DFT results

When Sr2AlO3H (space group No. 107) is calculated with HISS+SOC, the computed band gap is 6.01 eV.